First-principles data

crystal; space group; system; method; remark; result
IrO2; -; sheet; r²SCAN; -; "mean distance to the nearest neighbour 2.020 Å; height between the outermost atoms 1.809 Å; lattice constant a 3.128 Å; mean distance from the Ir site to its 6 nearest neighbours 2.020 Å"
Sr2MnGe2O8; P4bm; -; PBE+U; -; volume 15.1 Å³ per atom
rhombohedral SrMgS2; #166; -; PBEsol; -; theoretical smallest direct gap 3.082 eV
tetragonal MnAl3N; #123; -; SevenNet-l3i5 (machine-learned potential); doubtful: it relaxed to a cell whose proportions differ from the given one's by over 8%; "shear modulus (Hill average) 12.80 GPa; Young's modulus (Hill average) 36.33 GPa; elastic constant C11 165.3 GPa; elastic constant C12 69.58 GPa; elastic constant C13 57.89 GPa; elastic constant C33 66.77 GPa"
rhombohedral Ti3Nb2N5; #166; keeping the Hf3Nb2N5 lattice; PBEsol; -; density of states within about 0.2 eV of the Fermi level 0.468 states/eV per atom
Pt2Pd2GeSi3; Pm; -; PBEsol; -; volume 15.0 Å³ per atom
tetragonal InGa2B2P5; #119; ε_biax = +0.5% in the (001) plane; revTPSS; -; theoretical band gap 0.46 eV
In2AlGaMg2O8; Pm; -; HSE06@PBE; -; theoretical smallest direct gap 3.744 eV